Computed values

gas-phase dissociative ionization e⁻ + InCl3(NHMe2) → InCl3⁺ + HNMe2 + 2 e⁻ | CCSD(T)//ωB97X-D3(BJ) (remark: not checked against measurements) | minimum energy thermochemically required for the reaction at 0 K 12.67 eV